DFT results

tungsten disulphide (space group P6$_{3}$/mmc), $\mathrm{P_{S}}$, 1/16 substitution
functional: DFT (LDA)
remark: doubtful: it includes the strain energy of another functional's geometry
substitution energy: 1.87 eV

WMoTe$_{4}$ (space group C2/m), sheet, 2-layer
functional: PBE+D3(BJ)
remark: doubtful
hole mass (harmonic mean over directions): 4.978 m_e

Cd$_{8}$S$_{5}$Se$_{3}$ (space group P3m1), $\mathrm{Cl_{S}}$ (site 3 of 5), 1/15 substitution
functional: DFT-PBEsol
substitution energy: 0.40 eV

LuSi$_{2}$TaO$_{8}$ (space group I-4), neutral $\mathrm{v_{Si}}$ (site 1 of 2), 24-atom supercell, referenced to the pure elements
functional: DFT-PBE
formation energy: 12.37 eV